DFT results

homogeneous gas reaction in which RhCl3 and AlH(CH3)2 swap ligands to yield RhHCl2 and Al(CH3)2Cl; ωB97M-V//ωB97X-D3(BJ) (remark: not checked against measurements; a ground state's spin is unsure); ΔH$_r$(T = 298 K): -195.6 kJ/mol; Δ$_r$G(100 °C, 1 bar): -201.9 kJ/mol; Δ$_r$G(200 °C, 1 bar): -203.6 kJ/mol; Δ$_r$G(300 °C, 1 bar): -205.4 kJ/mol; Δ$_r$G(400 °C, 1 bar): -207.2 kJ/mol
gas-phase reaction RhCp(CO)2 → Rh(CO)2 + Cp; r2SCAN-D4//PBE0-D3(BJ) (remark: not checked against measurements); ΔH$_r$(T = 298 K): 364.7 kJ/mol
gas-phase reaction Co(MeCp)(cod) + NH3 → Co(NH2)(cod) + MeCpH, cod: 1,5-cyclooctadiene; CCSD(T)//PBE0-D3(BJ) (remark: not checked against measurements; a ground state's spin is unsure); 298 K reaction enthalpy: 237.0 kJ/mol
the gas-phase reaction MoO2(Me-amd)2 + H2 → MoO2H(Me-amd) + HMe-amd, Me-amd: N,N'-dimethylacetamidinato; ωB97M(2)//PBE0-D3(BJ) (remark: not checked against measurements); 298 K reaction enthalpy: 80.9 kJ/mol